We ran PBE+D3(BJ) on rhombohedral magnesium fluoride (MgF₂) in #166 and found that its theoretical density is 3.024 g/cc, its mean nearest-neighbour (NN) spacing is 2.021 Å, its unit cell dimension a is 3.118 Å, its c lattice constant is 12.19 Å and its mean bond length between the F site and its 3 nearest neighbours is 2.021 Å. Measurements on MgF2 (sellaite, P42/mnm) find a density of 3.18 g/cm³.